First-principles data

When Ag3CuFr3Rb (Fmmm, no. 69) is calculated with GGA-PBEsol, the bulk elastic modulus is 10 GPa.
When neutral cobalt on the iron site (site 5 of 5) in B4CoFe7 (Amm2, no. 38) (relative to the pure elements, supercell of 36 atoms) is calculated with r²SCAN, the defect formation energy is 0.17 eV.
We ran HSE06 on a neutral carbon interstitial in CGe3Sn2 (Cm, no. 8) (supercell size: 30 atoms) and found that its N(E) within ~0.4 eV of E_F is 0.095 states/eV per atom.
We ran HSE06 on a neutral cadmium interstitial in ordered Mg0.5Cd0.5S0.5Se0.5 (Cm, no. 8) (supercell size: 36 atoms) and found that its maximum atomic displacement in the host lattice is 0.500 Å.
We ran GGA-PBEsol on magnesium on the iron site in FeRbS2 (Immm, no. 71) (site fraction 1/8) (remark: doubtful: the moment doesn't fit the electron count, so bands are partly filled on this k-mesh) and found that its total magnetic moment per cell is 4.121 μ_B and its maximum spin magnetic moment on a single atom is 2.818 μ_B.
When the (10-11) surface of Au3AgSn3 (R-3) (12.9 Å film) is calculated with r²SCAN+SOC, the WF is 4.39 eV.
We ran MS0 on the (10-10) surface of CaIrSn (P-62m, no. 189) (6.2 Å thick) and found that its WF is 3.11 eV.
When the (010) surface of MgPPd3 (P2_1/m, no. 11) (3.9 Å thick) is calculated with GGA-PBEsol, the surface energy γ is 1.11 J/m2.
We ran r²SCAN on Ga substituting for Si in beta-KSiH3 (Pnma) (1 in 8) and found that its total magnetic moment per cell is 1 μ_B and its maximum spin magnetic moment on a single atom is 0.044 μ_B.
We ran r²SCAN on Co2Ga4Hf3 (P3, no. 143) and found that its N(E) within ~0.4 eV of E_F is 0.468 states/eV per atom.
When carbon on the nitrogen site (next to 3 Mo and 3 W) in CrMo2N4W (P-6m2, no. 187) (site fraction 1/16) is calculated with r²SCAN+rVV10, the substitution energy E_sub is 0.55 eV.
When sanguite (Cl3CuK) is calculated with OFR2 (remark: not the ground state; doubtful: it includes the strain energy of another functional's geometry), the heat of formation is -1.24 eV/atom. Measurements on Cl3CuK (P21/c) find a formation enthalpy of -667 kJ/mol (single crystal, 298.15 K).